When the (10-10) surface of CoIn6Bi2 (P-62m) (20.7 Å film) is calculated with vdW-DF3-opt1, the work function is 4.40 eV.